Computed values

In experiments on PbCO3 (Pnma), the static permittivity is 18.6 (288 K). We ran r²SCAN+rVV10 on rhombohedral lead carbonate (PbCO$_{3}$) [R3m, no. 160] and found that its static dielectric constant is 30.1.
When tetragonal sodium zinc phosphide NaZnP [P4/nmm, no. 129] is calculated with r²SCAN+rVV10, the static dielectric constant is 15.1.
We ran r²SCAN+rVV10 on hexagonal LiGeP [P6$_{3}$mc, no. 186] and found that its static dielectric constant is 21.1.
We ran r²SCAN+rVV10 on tetragonal cadmium indium selenide (CdIn$_{2}$Se$_{4}$) [I$\bar{4}$2m, no. 121] and found that its static dielectric constant is 10.3.
Experimentally, AsI3 (R-3) has a static permittivity of 5.4 (D0_5, trigonal, at 375 MHz). When rhombohedral AsI3 [R-3] is calculated with r²SCAN+D4, the static dielectric constant is 10.3.
When cubic titanium difluoride (TiF$_{2}$) [Fm$\bar{3}$m, no. 225] is calculated with PBEsol, the static dielectric constant is 7.7.
When monoclinic calcium bromide (CaBr$_{2}$) [C2/c, no. 15] is calculated with r2SCAN, the static dielectric constant is 5.5.
When orthorhombic thallium lutetium copper sulfide TlLu$_{2}$CuS$_{4}$ [Cmcm, no. 63] is calculated with r²SCAN+rVV10, the static dielectric constant is 18.3.
When zircon-type tantalum borate is calculated with r2SCAN, the static dielectric constant is 14.3.
When C-type aluminum metaphosphate [Cc, no. 9] is calculated with r²SCAN+rVV10, the static dielectric constant is 5.5.
When triclinic RuSi$_{4}$P$_{4}$ [P1, no. 1] is calculated with r2SCAN, the static dielectric constant is 16.4.
When YCuTe2 [P3m1] is calculated with r2SCAN, the static dielectric constant is 16.8.
We ran r2SCAN on orthorhombic magnesium metaborate (MgB$_{2}$O$_{4}$) [Ama2, no. 40] and found that its static dielectric constant is 8.7.
When orthorhombic thallium lanthanum hafnium sulfide TlLaHf$_{2}$S$_{6}$ [Pmc2$_{1}$, no. 26] is calculated with r²SCAN+rVV10, the static dielectric constant is 34.9.
When MgIn2Se4 [I-42m] is calculated with r²SCAN+rVV10, the static dielectric constant is 9.2.
When LiInS2 [Pm] is calculated with r2SCAN, the static dielectric constant is 8.2.